Formula & Space group & Case & Functional & Remark & Result \\
\hline
rhombohedral Ga$_2$PSb & No. 160 & biaxially strained by +2.4% in the (0001) plane & DFT (r2SCAN) & - & energy difference ΔE with respect to the unstrained lattice 12.24 meV/atom; avg. in-plane stress (+ = tension) 3.212 GPa \\
tetragonal Ba$_3$Hf$_2$O$_7$ & No. 139 & biaxially strained by -1.5% in the (100) plane & DFT (r2SCAN) & - & energy difference ΔE with respect to the unstrained lattice 6.773 meV/atom; avg. in-plane stress (+ = tension) -4.731 GPa \\
monoclinic Zn$_2$Sn$_2$As$_3$Sb & No. 5 & biaxially strained by -1.6% in the (001) plane & DFT (r2SCAN) & - & energy difference ΔE with respect to the unstrained lattice 4.574 meV/atom; avg. in-plane stress (+ = tension) -1.743 GPa \\
monoclinic Li$_2$Ba$_2$ZrS$_5$ & No. 12 & biaxially strained by +1% in the (001) plane & WC & - & energy difference ΔE with respect to the unstrained lattice 1.405 meV/atom; avg. in-plane stress (+ = tension) 0.985 GPa \\
MoO$_3$-II & - & biaxially strained by +4.5% in the (001) plane & rVV10 & - & energy difference ΔE with respect to the unstrained lattice 27.34 meV/atom; avg. in-plane stress (+ = tension) 6.793 GPa \\
hexagonal Hf$_2$S & No. 194 & biaxially strained by -1.5% in the (0001) plane & DFT-PBEsol & - & energy difference ΔE with respect to the unstrained lattice 6.393 meV/atom; avg. in-plane stress (+ = tension) -3.482 GPa \\
trigonal HfTiSn$_2$C$_4$ & No. 156 & biaxially strained by -3% in the (11$\bar{2}$0) plane & PET-OMAD-S (machine-learned potential) & - & energy difference ΔE with respect to the unstrained lattice 19.30 meV/atom; avg. in-plane stress (+ = tension) -6.429 GPa \\
tetragonal Pd$_2$CuSn & No. 139 & biaxially strained by -1.5% in the (010) plane & MACE-MPA-0 (machine-learned potential) & - & energy difference ΔE with respect to the unstrained lattice 3.816 meV/atom; avg. in-plane stress (+ = tension) -2.535 GPa \\
rhombohedral CuF$_3$ & No. 167 & biaxially strained by +2.4% in the (10$\bar{1}$0) plane & WC & - & energy difference ΔE with respect to the unstrained lattice 4.335 meV/atom; avg. in-plane stress (+ = tension) 2.670 GPa \\
scheelite-type YVO$_4$ & - & uniaxially strained by +2% along [001], zero transverse strain & PET-OMat-S (machine-learned potential) & - & energy difference ΔE with respect to the unstrained lattice 2.695 meV/atom; axial stress under uniaxial loading (tensile positive) 3.467 GPa \\
orthorhombic GaCl & No. 63 & uniaxially strained by +1.6% along [001] & DFT (LDA) & doubtful: it relaxed to a cell whose proportions differ from the given one's by over 8% & energy difference ΔE with respect to the unstrained lattice 1.381 meV/atom; axial stress under uniaxial loading (tensile positive) 1.115 GPa \\
tetragonal Y$_2$ScInN$_4$ & No. 123 & biaxially strained by -0.5% in the (001) plane & DFT-PBEsol & - & energy difference ΔE with respect to the unstrained lattice 0.866 meV/atom; avg. in-plane stress (+ = tension) -1.933 GPa \\